When SiSe (space group P63mc) is calculated with r2SCAN+rVV10, the energy relative to the Cmc21 phase is 653.0 meV per atom.